{"compound": "Cs₄Au₂HBr", "space_group": "P2/m, No. 10", "method": "r²SCAN+rVV10 shifted to the HSE06 gap", "refractive index at 589 nm (at 6° from c)": 1.98, "refractive index at 589 nm (along b)": 1.99, "refractive index at 589 nm (nearly perpendicular to the bc plane)": 2.00}
{"compound": "Ca₃BiTe", "space_group": "Cmce, No. 64", "method": "r²SCAN+rVV10 shifted to the HSE06 gap", "refractive index at 589 nm (along a)": 3.04, "refractive index at 589 nm (along b)": 3.42, "refractive index at 589 nm (along c)": 3.56}
{"compound": "Y₃Fe₄CmO₁₂", "space_group": "Pm, No. 6", "method": "r²SCAN+U shifted to the HSE06 gap", "refractive index at 589 nm (along b)": 2.25, "refractive index at 589 nm (at 6° from a)": 2.28, "refractive index at 589 nm (nearly perpendicular to the ab plane)": 2.30}
{"compound": "Cs2Bi2ZnSe5", "space_group": "Pnma", "method": "r²SCAN shifted to the HSE06 gap + SOC", "refractive index at 589 nm (along a)": 3.08, "refractive index at 589 nm (along b)": 3.75, "refractive index at 589 nm (along c)": 3.61}
{"compound": "Cs2Mg2Po3", "space_group": "C2/m", "method": "r²SCAN shifted to the HSE06 gap + SOC", "refractive index at 589 nm (along b)": 2.60, "refractive index at 589 nm (at 22° from c)": 2.62, "refractive index at 589 nm (at 12° from a)": 2.73}
{"compound": "C₁₀H₂₀O₃S₂", "space_group": "P1̄, No. 2", "method": "r²SCAN+rVV10 shifted to the HSE06 gap", "refractive index at 589 nm (at 32° from c)": 1.64, "refractive index at 589 nm (at 18° from b)": 1.68, "refractive index at 589 nm (at 42° from a)": 1.72}
{"compound": "Be₂GeCl₆", "space_group": "C2/c, No. 15", "method": "r²SCAN shifted to the HSE06 gap", "refractive index at 589 nm (at 35° from c)": 1.89, "refractive index at 589 nm (along b)": 1.91, "refractive index at 589 nm (at 47° from a)": 1.96}
{"compound": "TiV₃O₈", "space_group": "Cc, No. 9", "method": "r²SCAN+U shifted to the HSE06 gap", "refractive index at 589 nm (along b)": 2.53, "refractive index at 589 nm (at 32° from a)": 2.60, "refractive index at 589 nm (at 49° from c)": 2.71}
{"compound": "Rb2K3AtO6", "space_group": "C2/m", "method": "r²SCAN shifted to the HSE06 gap", "refractive index at 589 nm (along a)": 1.81, "refractive index at 589 nm (along b)": 1.82, "refractive index at 589 nm (perpendicular to the ab plane)": 1.83}
{"compound": "C₁₆H₁₅N₃OS", "space_group": "P1̄, No. 2", "method": "r²SCAN+rVV10 shifted to the HSE06 gap", "refractive index at 589 nm (at 30° from b)": 1.74, "refractive index at 589 nm (at 42° from c)": 1.84, "refractive index at 589 nm (at 49° from c)": 1.95}
{"compound": "CsUBS₄", "space_group": "P2₁/m, No. 11", "method": "r²SCAN shifted to the HSE06 gap", "refractive index at 589 nm (nearly perpendicular to the ab plane)": 2.29, "refractive index at 589 nm (along b)": 2.61, "refractive index at 589 nm (at 5° from a)": 2.63}
{"compound": "Tl₃PaU₃S₈", "space_group": "R3̄m, No. 166", "method": "r²SCAN+rVV10 shifted to the HSE06 gap", "refractive index at 589 nm (across c)": 1.77, "refractive index at 589 nm (along c)": 2.64}